Relaxed structures from a DFT study of these cases:
- an O vacancy with added H near the interface of amorphous HfO2 on amorphous In2O3
- an O vacancy near the interface of amorphous HfO2 on amorphous In2O3

They can include metastable forms and reference structures, such as a clean host or a free molecule. Learned potentials proposed many of the starting structures, and made any amorphous part.

A periodic cell (Hf40In52O157, charge +2), relaxed in r2SCAN:
249
Lattice="11 0 0 0 11 0 0 0 26.2338" pbc="T T T"
O 10.886 9.508 0.003
Hf 7.72 8.152 0.213
Hf 5.566 5.499 0.302
O 9.525 7.177 0.278
O 5.83 9.484 0.255
O 10.965 4.591 0.419
O 3.874 6.462 0.511
In 9.828 0.246 0.627
O 1.062 0.856 0.555
In 1.791 5.705 0.587
O 7.726 0.889 0.736
O 2.709 3.698 0.986
O 2.78 9.701 1.105
In 5.72 0.362 1.378
In 0.755 2.917 1.39
In 4.294 8.306 1.378
O 3.776 1.296 1.582
O 6.493 7.202 1.623
O 8.667 9.37 1.659
O 9.903 2.004 1.881
In 10.73 8.353 1.882
In 7.922 2.87 2.015
O 5.57 4.631 2.084
O 1.52 7.279 2.075
In 2.119 0.177 2.435
O 6.091 2.042 2.628
In 4.184 3.096 2.681
O 1.003 4.787 2.895
O 8.203 4.693 3.141
O 0.196 10.213 3.065
O 5.624 10.194 3.227
O 1.361 1.978 3.284
In 7.495 9.219 3.326
In 6.404 6.009 3.433
O 4.274 7.5 3.374
In 10.138 5.371 3.582
O 10.031 7.484 3.729
In 2.358 6.464 3.782
In 10.293 1.448 3.911
O 8.254 1.968 4.056
O 3.493 4.546 4.167
In 6.335 0.971 4.545
O 7.152 7.612 4.494
O 2.686 10.577 4.482
O 4.331 2.035 4.632
In 1.571 3.625 4.644
O 10.416 3.458 4.781
In 4.24 9.073 4.806
In 0.801 9.606 5.02
O 7.891 10.431 4.96
In 8.229 3.675 5.328
O 2.243 8.063 5.281
O 6.35 5.081 5.387
O 1.292 5.605 5.575
In 8.954 7.564 5.621
O 10.732 0.492 5.697
O 9.204 5.534 5.672
In 4.767 3.754 5.806
In 3.203 0.899 6.103
O 5.114 10.738 6.131
O 6.685 2.472 6.155
O 1.836 2.583 6.439
O 10.384 8.906 6.48
O 4.624 7.957 6.599
In 9.018 10.589 6.657
In 10.752 4.919 6.952
In 2.612 6.74 6.991
In 6.014 6.403 7.076
O 7.584 7.934 7.189
O 4.185 5.231 7.294
O 4.219 2.365 7.446
In 0.33 1.61 7.534
O 9.688 3.115 7.495
O 1.907 10.901 7.587
In 6.048 1.436 7.817
In 5.75 9.41 7.793
O 1.53 5.001 8.149
O 7.444 10.835 8.064
O 10.116 6.466 8.267
O 10.17 0.087 8.417
In 2.947 3.607 8.52
In 0.393 9.248 8.539
O 7.27 5.25 8.587
O 1.755 7.681 8.646
O 4.766 0.027 8.972
In 8.322 7.179 9.03
O 5.857 7.77 9.09
In 8.663 3.548 9.323
O 1.496 2.166 9.381
In 2.709 0.361 9.537
O 6.645 2.51 9.53
In 0.66 6.053 9.71
O 9.573 8.849 9.721
In 8.692 10.857 9.995
O 10.338 4.443 10.147
In 5.949 4.637 10.094
O 4.034 3.998 10.24
O 1.399 9.976 10.37
O 9.284 1.874 10.636
In 5.624 0.972 10.788
O 6.745 10.159 10.826
In 0.308 2.854 11.088
In 5.935 8.184 11.091
O 7.879 7.26 11.159
O 3.64 0.977 11.329
O 7.612 4.362 11.38
O 1.642 4.829 11.486
O 5.364 6.155 11.543
O 0.464 7.199 11.456
In 9.62 8.276 11.83
In 1.755 8.771 11.946
In 3.606 5.13 12.062
O 9.021 10.305 12.083
In 8.267 2.692 12.44
O 6.68 1.335 12.503
O 1.013 1.662 12.739
In 7.559 5.898 12.815
O 10.203 3.692 12.88
In 0.175 5.518 12.943
In 3.077 2.071 12.993
O 5.829 8.754 13.105
O 4.496 3.547 13.15
In 7.12 10.398 13.183
O 0.161 9.032 13.339
O 9.424 6.795 13.391
O 3.136 8.88 13.417
In 10.199 10.837 13.702
O 9.241 1.63 14.017
O 3.843 6.013 14.057
O 1.568 4.006 14.197
O 7.257 3.639 14.255
O 6.394 6.184 14.51
O 3.678 0.895 14.564
Hf 0.171 2.647 14.564
Hf 4.636 7.964 14.665
O 8.806 9.379 14.652
O 0.701 6.412 14.777
In 2.28 10.329 14.764
Hf 5.36 4.269 14.862
O 6.916 0.357 15.135
O 0.564 0.528 15.126
Hf 10.431 7.981 15.194
Hf 2.381 5.49 15.515
Hf 7.963 2.22 15.633
O 9.723 3.605 15.679
O 1.221 8.803 15.704
O 6.27 8.468 15.761
O 3.577 3.845 15.918
O 3.906 9.672 15.992
Hf 4.939 0.577 16.19
O 5.904 2.579 16.237
O 9.136 6.487 16.205
O 3.405 7.145 16.269
Hf 7.134 6.844 16.503
Hf 8.072 10.046 16.51
O 9.182 0.789 16.551
O 0.95 2.443 16.563
O 5.74 5.309 16.712
O 10.008 9.228 16.894
Hf 9.391 4.715 17.293
Hf 0.142 0.792 17.403
O 1.754 5.047 17.375
Hf 2.333 8.498 17.359
O 8.057 3.193 17.499
O 6.258 10.704 17.478
O 3.665 1.129 17.597
Hf 2.588 3.116 17.658
O 7.771 8.342 17.765
O 1.509 10.377 17.868
Hf 6.27 3.957 18.044
O 0.707 7.463 18.079
O 7.66 5.596 18.266
O 4.423 3.406 18.55
O 10.622 4.449 18.772
O 8.511 10.346 18.793
O 1.514 1.667 18.931
Hf 10.007 8.602 18.87
O 10.096 1.561 19.018
Hf 6.586 9.655 19.139
O 3.205 9.036 19.162
Hf 2.94 0.134 19.375
Hf 1.227 5.821 19.356
O 5.832 7.826 19.372
O 3.158 6.28 19.547
O 2.147 3.886 19.631
O 9.049 7.211 19.897
O 4.977 10.705 19.91
Hf 0.247 2.928 20.131
O 6.134 4.462 20.093
Hf 7.145 6.398 20.235
O 10.528 9.931 20.263
Hf 8.957 0.589 20.412
Hf 4.104 3.647 20.528
Hf 4.032 7.667 20.514
O 7.215 1.792 20.573
O 0.481 7.457 20.581
O 3.676 1.685 20.775
O 7.213 10.23 21.045
O 0.302 4.918 21.162
O 1.952 10.732 21.199
O 9.595 2.477 21.329
O 8.449 5.123 21.277
Hf 5.644 0.764 21.538
O 5.48 6.654 21.514
Hf 0.867 9.094 21.744
Hf 7.465 3.478 21.827
Hf 9.91 6.527 21.835
O 1.105 2.462 21.976
O 3.215 4.72 21.964
O 7.81 7.576 21.994
O 2.779 8.052 22.039
O 5.386 2.835 22.145
O 9.33 0.121 22.365
O 10.02 8.52 22.632
O 4.267 10.914 22.72
Hf 2.491 1.061 22.81
Hf 8.06 9.553 22.881
Hf 1.336 4.443 23.006
O 6.472 4.782 23.182
O 0.67 6.465 23.169
Hf 10.246 1.773 23.279
Hf 6.496 6.803 23.388
O 6.794 0.322 23.496
O 8.232 2.781 23.511
Hf 4.452 4.396 23.607
O 6.17 8.834 23.629
O 0.829 0.581 23.805
O 3.004 2.822 23.798
O 1.164 9.027 23.826
O 9.233 6.274 23.892
O 10.778 3.645 23.995
O 4.578 6.43 23.986
Hf 2.629 7.302 24.016
O 2.507 5.223 24.49
Hf 5.036 10.302 24.531
Hf 10.475 7.871 24.686
O 8.59 9.014 24.794
O 3.152 0.439 24.853
O 3.528 8.914 24.918
O 9.368 1.112 25.01
Hf 7.441 1.766 25.09
In 9.408 4.723 25.299
O 6.912 6.557 25.415
O 4.986 3.882 25.5
Hf 1.785 10.111 25.541
O 5.493 1.131 25.567
O 1.268 7.345 25.599
In 3.546 2.254 25.865
O 7.843 3.599 26.178

A periodic cell (Hf40In52O157, charge +2), relaxed in HSE06:
249
Lattice="11 0 0 0 11 0 0 0 26.2338" pbc="T T T"
O 10.885 9.511 0.03
Hf 7.712 8.149 0.244
Hf 5.49 5.566 0.282
O 9.511 7.205 0.327
O 5.795 9.501 0.278
O 10.947 4.553 0.419
O 3.791 6.505 0.517
In 9.819 0.241 0.632
O 1.05 0.868 0.557
O 7.726 0.867 0.733
In 1.732 5.696 0.676
O 2.689 3.696 0.987
O 2.749 9.734 1.117
In 5.713 0.389 1.38
In 0.745 2.896 1.383
In 4.246 8.338 1.372
O 3.773 1.321 1.591
O 6.43 7.206 1.599
O 8.648 9.374 1.692
O 9.9 1.976 1.896
In 10.717 8.376 1.915
In 7.938 2.87 1.996
O 5.531 4.686 2.066
O 1.489 7.293 2.109
In 2.109 0.201 2.447
O 6.097 2.084 2.598
In 4.187 3.136 2.664
O 0.989 4.803 2.88
O 8.207 4.706 3.126
O 0.214 10.207 3.089
O 5.637 10.263 3.244
O 1.339 1.994 3.285
In 6.432 6.034 3.398
O 4.228 7.591 3.366
In 7.49 9.297 3.359
In 10.142 5.382 3.584
O 10.05 7.469 3.742
In 2.354 6.511 3.804
In 10.281 1.489 3.936
O 8.247 2.012 4.042
O 3.466 4.588 4.151
O 7.202 7.633 4.438
In 6.327 1.033 4.53
O 2.685 10.613 4.497
O 4.333 2.106 4.613
In 1.565 3.652 4.628
O 10.409 3.489 4.779
In 4.228 9.128 4.807
In 0.809 9.642 5.042
O 7.888 10.498 4.975
In 8.192 3.735 5.269
O 2.236 8.089 5.31
O 6.328 5.146 5.362
O 1.279 5.62 5.575
In 8.967 7.565 5.606
O 10.721 0.51 5.699
O 9.201 5.537 5.684
In 4.751 3.825 5.784
In 3.214 0.959 6.088
O 6.68 2.541 6.123
O 5.12 10.828 6.119
O 1.824 2.596 6.41
O 10.378 8.924 6.47
O 4.669 8.043 6.566
In 9.025 10.6 6.661
In 10.752 4.912 6.953
In 2.58 6.755 6.991
In 6.003 6.459 7.077
O 7.612 7.928 7.176
O 4.174 5.308 7.259
O 4.23 2.443 7.419
In 0.351 1.611 7.541
O 9.751 3.115 7.547
O 1.926 10.946 7.574
In 6.052 1.475 7.758
In 5.762 9.465 7.773
O 7.448 10.871 8.038
O 1.535 5.011 8.154
O 10.126 6.443 8.281
O 10.181 0.082 8.418
In 2.951 3.628 8.526
O 7.269 5.271 8.59
O 1.727 7.689 8.63
In 0.392 9.261 8.551
O 4.774 0.074 8.916
In 8.347 7.177 9.004
O 5.836 7.813 9.043
In 8.691 3.533 9.34
O 1.522 2.179 9.381
In 2.727 0.374 9.518
O 6.671 2.517 9.481
In 0.66 6.05 9.719
O 9.588 8.854 9.736
In 8.713 10.846 10.011
In 5.97 4.624 10.078
O 4.051 4.022 10.221
O 10.347 4.439 10.175
O 1.436 9.985 10.345
O 9.3 1.854 10.649
In 5.672 0.966 10.708
O 6.761 10.154 10.757
In 5.944 8.177 11.035
In 0.342 2.869 11.096
O 7.884 7.259 11.117
O 3.706 0.973 11.275
O 7.609 4.317 11.386
O 1.657 4.86 11.486
O 5.385 6.151 11.497
O 0.466 7.212 11.45
In 9.61 8.259 11.84
In 1.698 8.809 11.949
In 3.624 5.15 12.046
O 8.964 10.263 12.136
O 6.676 1.317 12.449
In 8.285 2.655 12.451
O 1.123 1.74 12.726
In 7.558 5.899 12.746
In 3.178 2.022 12.948
O 10.214 3.674 12.884
In 0.191 5.508 12.954
O 5.765 8.758 13.022
In 7.042 10.391 13.148
O 4.484 3.58 13.151
O 0.124 9.023 13.346
O 9.422 6.749 13.353
O 3.087 8.995 13.391
In 10.098 10.753 13.817
O 9.27 1.6 14.02
O 3.753 6.119 13.98
O 1.533 4.055 14.219
O 7.264 3.467 14.271
Hf 0.195 2.635 14.533
O 6.438 6.008 14.456
O 3.715 0.886 14.561
Hf 4.529 8.006 14.615
O 8.806 9.277 14.707
O 0.703 6.412 14.793
In 2.255 10.367 14.774
Hf 5.423 4.167 14.868
O 6.942 0.291 15.12
O 0.555 0.527 15.102
Hf 10.423 7.927 15.231
Hf 2.401 5.48 15.495
O 6.212 8.378 15.616
Hf 7.998 2.144 15.663
O 9.732 3.527 15.714
O 1.189 8.841 15.729
O 3.599 3.837 15.9
O 3.866 9.674 15.999
Hf 4.947 0.558 16.206
O 9.101 6.418 16.185
O 5.919 2.518 16.264
O 3.4 7.155 16.252
Hf 7.092 6.795 16.434
O 1.002 2.426 16.541
Hf 8.069 9.962 16.536
O 9.221 0.687 16.56
O 5.75 5.246 16.691
O 9.935 9.027 16.967
Hf 9.377 4.682 17.294
Hf 2.354 8.517 17.347
Hf 0.167 0.82 17.417
O 1.802 5.035 17.377
O 8.057 3.15 17.517
O 6.283 10.704 17.478
O 3.65 1.089 17.594
Hf 2.613 3.112 17.646
O 7.535 8.309 17.706
O 1.443 10.347 17.937
Hf 6.285 3.93 18.06
O 0.779 7.437 18.097
O 7.645 5.571 18.265
O 4.442 3.364 18.56
O 10.642 4.438 18.75
O 8.539 10.241 18.824
O 1.525 1.669 18.931
O 10.101 1.543 19.018
Hf 10.143 8.583 18.971
Hf 6.583 9.635 19.144
O 3.224 9.024 19.165
Hf 1.261 5.797 19.342
Hf 2.943 0.121 19.4
O 5.821 7.839 19.487
O 2.163 3.872 19.624
O 3.178 6.26 19.593
O 9.037 7.237 19.887
O 4.986 10.716 19.91
Hf 0.255 2.922 20.128
O 6.138 4.452 20.099
Hf 7.146 6.394 20.245
O 10.558 9.962 20.347
Hf 8.969 0.554 20.423
Hf 4.114 3.634 20.532
O 7.232 1.782 20.594
O 0.461 7.494 20.57
Hf 4.026 7.655 20.563
O 3.675 1.672 20.795
O 0.31 4.919 21.14
O 7.215 10.225 21.054
O 1.984 10.703 21.225
O 9.622 2.441 21.327
O 8.453 5.122 21.286
Hf 5.659 0.752 21.542
O 5.469 6.614 21.556
Hf 7.462 3.475 21.839
Hf 0.882 9.09 21.812
Hf 9.91 6.531 21.851
O 1.122 2.459 21.971
O 3.224 4.695 21.965
O 7.814 7.556 22.016
O 5.396 2.827 22.139
O 2.771 8.041 22.089
O 9.308 0.112 22.383
O 10.016 8.507 22.665
O 4.282 10.917 22.734
Hf 2.518 1.068 22.807
Hf 8.048 9.544 22.9
Hf 1.343 4.444 22.985
O 0.682 6.461 23.137
O 6.478 4.767 23.2
Hf 10.257 1.752 23.273
Hf 6.489 6.791 23.407
O 6.795 0.299 23.514
O 8.245 2.757 23.506
Hf 4.448 4.391 23.616
O 6.157 8.824 23.635
O 0.847 0.551 23.779
O 3.025 2.812 23.807
O 9.265 6.248 23.922
O 1.146 8.996 23.888
O 10.793 3.623 23.977
O 4.591 6.413 24.065
Hf 2.61 7.281 24.075
O 2.516 5.206 24.453
Hf 5.028 10.296 24.548
Hf 10.455 7.859 24.727
O 8.569 8.994 24.813
O 3.159 0.454 24.862
O 3.501 8.925 24.949
O 9.387 1.094 25.011
Hf 7.457 1.739 25.09
In 9.426 4.662 25.271
O 6.912 6.557 25.429
O 4.978 3.897 25.517
Hf 1.773 10.153 25.55
O 5.499 1.134 25.57
O 1.217 7.255 25.613
In 3.562 2.268 25.872
O 7.895 3.545 26.167

A periodic cell (HHf40In52O157, charge +3), relaxed in HSE06:
250
Lattice="11 0 0 0 11 0 0 0 26.2338" pbc="T T T"
O 10.874 9.5 0.012
Hf 5.546 5.516 0.317
O 9.519 7.192 0.325
Hf 7.719 8.125 0.25
O 5.774 9.472 0.292
O 10.964 4.54 0.391
O 3.839 6.453 0.492
O 1.028 0.862 0.561
In 1.762 5.668 0.612
In 9.814 0.233 0.654
O 7.715 0.864 0.744
O 2.69 3.677 0.987
O 2.724 9.729 1.098
In 4.191 8.308 1.324
In 5.703 0.363 1.394
In 0.733 2.896 1.395
O 3.767 1.304 1.595
O 6.481 7.14 1.585
O 8.644 9.374 1.683
O 9.883 1.979 1.92
In 10.742 8.35 1.894
In 7.919 2.869 2.015
O 5.55 4.648 2.1
O 1.522 7.255 2.064
In 2.092 0.195 2.441
O 6.091 2.052 2.615
In 4.186 3.113 2.677
O 0.957 4.774 2.88
O 8.197 4.711 3.14
O 0.223 10.173 3.061
O 1.322 1.985 3.294
O 4.249 7.572 3.329
O 5.634 10.262 3.282
In 6.401 6.06 3.415
In 7.508 9.326 3.365
In 10.13 5.393 3.59
O 10.073 7.481 3.743
In 2.358 6.493 3.776
In 10.268 1.53 3.97
O 8.234 2.038 4.072
O 3.463 4.588 4.143
O 7.208 7.657 4.435
O 2.682 10.619 4.507
In 6.319 1.045 4.566
O 4.328 2.116 4.636
In 1.569 3.649 4.622
O 10.408 3.51 4.849
In 4.225 9.131 4.763
In 0.793 9.628 5.014
O 7.885 10.516 4.994
In 8.142 3.78 5.258
O 2.235 8.086 5.264
O 6.303 5.176 5.373
O 1.287 5.627 5.558
In 8.96 7.588 5.607
O 10.728 0.514 5.702
O 9.177 5.563 5.677
In 4.735 3.84 5.801
In 3.208 0.964 6.107
O 6.668 2.573 6.155
O 5.118 10.876 6.165
O 1.827 2.598 6.404
O 4.657 8.08 6.535
O 10.373 8.94 6.472
In 9.028 10.621 6.674
In 10.752 4.897 6.898
In 2.568 6.776 6.962
In 5.978 6.501 7.081
O 7.587 7.954 7.186
O 4.162 5.341 7.26
O 4.218 2.473 7.453
In 0.359 1.643 7.55
O 9.784 3.147 7.631
O 1.929 10.975 7.633
In 6.05 1.527 7.812
In 5.721 9.517 7.768
O 1.52 5.01 8.139
O 7.447 10.906 8.069
O 10.103 6.388 8.263
O 10.186 0.126 8.422
In 0.438 9.334 8.545
In 2.961 3.674 8.556
O 7.264 5.321 8.619
O 1.707 7.706 8.6
O 4.78 0.131 8.995
In 8.372 7.21 8.978
O 5.729 7.879 9.042
O 1.516 2.227 9.409
In 8.71 3.633 9.377
O 6.663 2.579 9.535
In 2.738 0.439 9.579
In 0.654 6.074 9.672
O 9.595 8.89 9.684
In 8.704 10.908 9.98
In 5.976 4.684 10.11
O 4.048 4.15 10.237
O 10.329 4.536 10.341
O 1.471 10.002 10.366
O 9.294 1.926 10.658
In 5.649 1.06 10.789
O 6.754 10.232 10.841
In 5.941 8.263 11.011
In 0.323 2.85 11.107
O 7.864 7.328 11.075
O 3.675 1.144 11.333
O 7.595 4.4 11.444
O 0.448 7.245 11.4
O 1.667 4.883 11.526
O 5.397 6.234 11.574
In 9.612 8.305 11.773
In 1.75 8.78 11.933
In 3.622 5.209 12.081
O 9.05 10.316 12.061
O 6.711 1.38 12.503
In 8.294 2.734 12.481
O 1.022 1.638 12.735
In 7.452 6.024 12.749
In 0.061 5.532 12.794
O 10.237 3.661 12.943
In 3.077 2.115 13.058
O 5.892 8.758 13.066
In 7.149 10.445 13.138
O 4.479 3.643 13.2
O 9.364 6.823 13.314
O 3.184 8.981 13.329
O 0.183 9.004 13.351
In 10.206 10.795 13.71
O 9.258 1.584 14.023
O 3.656 6.219 14.042
O 1.672 3.856 14.198
O 7.287 3.559 14.324
O 6.324 6.119 14.493
O 3.671 0.882 14.59
Hf 0.186 2.583 14.557
Hf 4.702 8.022 14.557
O 8.832 9.345 14.623
O 0.601 6.265 14.696
In 2.293 10.269 14.777
Hf 5.426 4.181 14.909
O 6.934 0.308 15.123
O 0.586 0.446 15.131
Hf 10.435 7.915 15.144
Hf 2.309 5.386 15.402
Hf 7.996 2.147 15.661
O 9.751 3.511 15.717
O 6.338 8.418 15.711
O 1.338 8.595 15.675
O 3.616 3.862 15.933
O 3.959 9.582 15.907
Hf 4.948 0.531 16.187
O 9.122 6.413 16.16
O 5.92 2.519 16.27
O 0.99 2.391 16.549
Hf 7.154 6.796 16.5
O 3.548 7.009 16.488
Hf 8.084 9.969 16.48
O 9.213 0.707 16.555
O 5.74 5.28 16.75
O 10.017 9.107 16.846
H 4.089 6.474 17.087
Hf 9.402 4.661 17.288
O 1.736 5.023 17.311
Hf 0.159 0.777 17.408
O 8.068 3.144 17.516
Hf 2.251 8.462 17.456
O 6.274 10.639 17.455
O 3.669 1.066 17.59
Hf 2.602 3.107 17.648
O 7.776 8.289 17.76
O 1.489 10.316 17.855
Hf 6.296 3.909 18.078
O 0.666 7.424 18.11
O 7.676 5.55 18.267
O 4.439 3.353 18.558
O 10.636 4.407 18.762
O 8.524 10.289 18.784
O 1.538 1.642 18.923
Hf 9.954 8.57 18.87
O 10.117 1.517 19.022
Hf 6.588 9.624 19.135
O 3.227 9.049 19.169
Hf 2.966 0.125 19.402
Hf 1.207 5.78 19.366
O 3.12 6.353 19.436
O 5.828 7.799 19.369
O 2.168 3.878 19.603
O 9.023 7.191 19.916
O 5.006 10.689 19.919
Hf 0.261 2.887 20.137
O 6.136 4.426 20.099
Hf 7.143 6.368 20.262
O 10.521 9.884 20.26
Hf 8.973 0.543 20.422
Hf 4.123 3.584 20.54
Hf 4.02 7.649 20.518
O 7.234 1.76 20.594
O 0.462 7.408 20.595
O 3.676 1.638 20.791
O 7.236 10.194 21.039
O 0.307 4.866 21.147
O 1.947 10.694 21.204
O 9.624 2.411 21.333
O 8.452 5.084 21.279
O 5.463 6.639 21.5
Hf 5.679 0.719 21.568
Hf 7.461 3.451 21.849
Hf 0.853 9.053 21.753
O 3.232 4.691 21.932
Hf 9.91 6.489 21.859
O 1.131 2.427 21.964
O 7.8 7.522 22.024
O 2.762 8.027 22.032
O 5.397 2.793 22.142
O 9.337 0.071 22.371
O 10.009 8.473 22.644
O 4.27 10.891 22.729
Hf 2.508 1.036 22.808
Hf 8.057 9.515 22.896
Hf 1.349 4.404 22.99
O 0.695 6.424 23.133
O 6.451 4.772 23.161
Hf 10.248 1.722 23.289
Hf 6.45 6.796 23.403
O 6.793 0.295 23.493
O 8.241 2.754 23.522
Hf 4.436 4.382 23.617
O 6.15 8.827 23.62
O 0.844 0.547 23.81
O 3.011 2.802 23.788
O 1.137 8.988 23.841
O 9.286 6.222 23.927
O 10.794 3.594 23.97
O 4.548 6.42 23.976
Hf 2.592 7.274 24.027
O 2.516 5.189 24.458
Hf 5.015 10.278 24.552
Hf 10.456 7.843 24.716
O 8.565 8.964 24.8
O 3.155 0.445 24.86
O 3.486 8.91 24.932
O 9.368 1.07 25.018
Hf 7.444 1.731 25.106
In 9.427 4.637 25.269
O 6.894 6.551 25.403
O 4.987 3.878 25.505
Hf 1.749 10.143 25.526
O 5.495 1.107 25.573
O 1.23 7.263 25.594
In 3.558 2.253 25.873
O 7.873 3.549 26.179

A periodic cell (Hf40In52O158), relaxed in r2SCAN:
250
Lattice="11 0 0 0 11 0 0 0 26.2338" pbc="T T T"
Hf 5.443 5.601 0.214
Hf 7.702 8.175 0.218
O 5.85 9.527 0.219
O 9.517 7.201 0.289
O 10.912 4.593 0.406
O 1.058 0.877 0.527
O 3.75 6.564 0.478
In 9.822 0.242 0.645
O 7.726 0.875 0.731
In 1.711 5.725 0.727
O 2.672 3.721 0.968
O 2.776 9.748 1.105
In 0.725 2.916 1.348
In 5.709 0.402 1.359
In 4.293 8.364 1.409
O 3.763 1.332 1.563
O 6.373 7.284 1.58
O 8.65 9.379 1.657
O 9.879 2.016 1.868
In 10.704 8.395 1.898
In 7.909 2.916 1.989
O 5.494 4.713 2
O 1.504 7.367 2.118
In 2.106 0.217 2.438
O 6.075 2.098 2.59
In 4.172 3.151 2.65
O 0.977 4.85 2.845
O 0.157 10.272 3.034
O 8.152 4.755 3.081
O 1.328 2.023 3.249
O 5.575 10.223 3.179
In 7.46 9.288 3.325
In 6.316 6.063 3.395
O 4.253 7.52 3.388
In 10.093 5.406 3.549
O 10.025 7.514 3.726
In 2.331 6.524 3.815
In 10.256 1.502 3.911
O 8.218 2.047 4.037
O 3.469 4.589 4.131
O 7.147 7.642 4.436
In 6.295 1.034 4.541
O 2.646 10.623 4.463
O 4.306 2.078 4.602
In 1.559 3.663 4.604
O 10.4 3.517 4.752
In 4.193 9.117 4.802
O 7.851 10.517 4.934
In 0.755 9.656 5.009
In 8.155 3.744 5.304
O 2.198 8.123 5.287
O 6.304 5.128 5.352
O 1.284 5.636 5.55
O 9.168 5.565 5.633
In 8.926 7.596 5.604
O 10.698 0.533 5.681
In 4.725 3.794 5.796
In 3.176 0.935 6.103
O 5.065 10.77 6.098
O 6.648 2.518 6.159
O 1.81 2.608 6.392
O 10.345 8.947 6.463
O 4.585 7.987 6.563
In 8.983 10.624 6.649
In 10.733 4.919 6.888
In 2.591 6.785 6.995
In 5.97 6.438 7.089
O 7.551 7.97 7.161
O 4.144 5.262 7.271
O 4.193 2.402 7.439
In 0.319 1.651 7.532
O 9.685 3.147 7.513
O 1.886 10.943 7.598
In 5.692 9.469 7.761
In 6.03 1.506 7.858
O 7.401 10.878 8.042
O 1.49 4.997 8.124
O 10.088 6.434 8.219
O 10.14 0.143 8.4
In 2.938 3.644 8.535
In 0.41 9.32 8.531
O 7.26 5.28 8.596
O 1.722 7.7 8.651
O 4.736 0.08 9.005
In 8.332 7.21 8.977
O 5.758 7.794 9.011
In 8.667 3.592 9.341
O 1.47 2.206 9.383
In 2.686 0.402 9.589
O 6.627 2.564 9.577
In 0.617 6.051 9.665
O 9.58 8.878 9.661
In 8.676 10.898 9.966
In 5.964 4.678 10.133
O 4.015 4.146 10.218
O 10.278 4.507 10.276
O 1.371 10.01 10.396
O 9.271 1.914 10.666
In 5.597 1.035 10.845
O 6.747 10.236 10.816
In 5.877 8.276 10.975
In 0.302 2.841 11.11
O 7.85 7.352 11.072
O 3.604 1.175 11.353
O 0.439 7.16 11.424
O 7.572 4.41 11.494
O 1.59 4.721 11.54
O 5.381 6.232 11.57
In 9.648 8.29 11.759
In 1.899 8.647 11.841
In 3.558 5.227 12.027
O 9.075 10.307 12.031
In 8.274 2.723 12.504
O 6.696 1.345 12.55
O 0.916 1.513 12.779
In 0.033 5.514 12.835
In 7.393 6.09 12.755
O 10.223 3.63 12.964
O 5.991 8.698 13.019
In 3.019 2.155 13.093
O 4.468 3.674 13.183
In 7.227 10.403 13.166
O 9.351 6.838 13.341
O 0.289 8.988 13.312
O 3.288 9.063 13.319
In 10.394 10.859 13.519
O 3.441 6.295 13.899
O 9.259 1.531 14.056
O 1.684 3.771 14.188
O 7.314 3.502 14.366
O 6.149 6.1 14.463
Hf 4.698 7.99 14.459
O 3.674 0.891 14.598
Hf 0.149 2.562 14.605
O 8.944 9.395 14.624
In 2.275 10.255 14.733
O 0.536 6.159 14.812
Hf 5.455 4.08 14.906
O 6.955 0.266 15.137
Hf 10.458 7.927 15.145
O 0.576 0.437 15.203
Hf 2.334 5.348 15.386
O 6.387 8.453 15.563
Hf 8.015 2.066 15.705
O 9.743 3.507 15.741
O 1.327 8.595 15.682
O 3.619 3.781 15.902
O 3.924 9.59 15.964
O 8.969 6.405 16.15
Hf 4.954 0.503 16.19
O 3.671 6.964 16.154
O 5.941 2.434 16.303
Hf 6.998 6.801 16.504
Hf 8.091 9.888 16.473
O 9.225 0.643 16.622
O 0.984 2.41 16.59
O 5.829 5.108 16.701
O 9.963 8.927 16.925
Hf 9.357 4.697 17.28
O 1.885 5.047 17.35
Hf 0.199 0.747 17.416
Hf 2.52 8.476 17.374
O 4.244 7.292 17.468
O 6.313 10.673 17.468
O 3.663 1.048 17.594
Hf 2.642 3.066 17.643
O 8.104 3.11 17.556
O 7.517 8.277 17.759
O 1.518 10.269 17.889
Hf 6.329 3.852 18.113
O 0.894 7.423 18.128
O 7.645 5.543 18.318
O 4.457 3.328 18.565
O 10.662 4.45 18.721
O 8.594 10.189 18.83
O 1.533 1.596 18.949
O 10.115 1.528 19.014
Hf 10.226 8.552 18.953
Hf 6.616 9.632 19.137
Hf 1.301 5.774 19.334
O 3.176 8.988 19.328
Hf 2.962 0.092 19.423
O 2.154 3.817 19.598
O 5.843 7.865 19.608
O 3.223 6.093 19.781
O 9.111 7.2 19.857
O 5.005 10.749 19.869
Hf 0.259 2.905 20.111
O 6.142 4.447 20.125
Hf 7.171 6.392 20.236
O 10.627 9.946 20.319
Hf 8.983 0.544 20.398
O 7.243 1.789 20.538
Hf 4.107 3.667 20.526
O 0.523 7.468 20.591
Hf 4.049 7.583 20.636
O 3.676 1.684 20.802
O 7.224 10.249 21.045
O 0.33 4.912 21.138
O 9.612 2.464 21.312
O 8.464 5.125 21.297
O 2.002 10.704 21.259
Hf 5.657 0.767 21.512
O 5.506 6.533 21.627
Hf 7.492 3.458 21.822
Hf 9.935 6.529 21.831
Hf 0.928 9.073 21.81
O 1.111 2.446 21.973
O 3.212 4.659 21.999
O 7.841 7.587 21.961
O 5.413 2.828 22.133
O 2.81 7.988 22.164
O 9.34 0.111 22.354
O 10.047 8.519 22.645
O 4.304 10.902 22.707
Hf 2.529 1.065 22.813
Hf 8.061 9.549 22.878
Hf 1.34 4.445 23.006
O 6.54 4.717 23.247
O 0.618 6.432 23.199
Hf 10.266 1.753 23.267
Hf 6.623 6.74 23.418
O 6.819 0.281 23.5
O 8.261 2.719 23.482
Hf 4.489 4.383 23.605
O 6.187 8.779 23.63
O 0.856 0.552 23.797
O 3.027 2.811 23.813
O 9.149 6.284 23.869
O 1.181 8.987 23.887
O 10.774 3.631 23.985
Hf 2.67 7.274 24.149
O 4.692 6.373 24.159
O 2.54 5.21 24.456
Hf 5.066 10.287 24.526
Hf 10.469 7.866 24.71
O 3.18 0.436 24.837
O 8.584 9.008 24.791
O 9.397 1.075 25.002
O 3.548 8.921 24.962
Hf 7.466 1.737 25.084
In 9.382 4.719 25.264
O 5.505 1.143 25.538
O 4.97 3.885 25.512
O 6.977 6.521 25.461
Hf 1.788 10.153 25.545
O 1.224 7.272 25.627
In 3.547 2.269 25.86
O 7.878 3.541 26.133
O 10.89 9.515 26.229
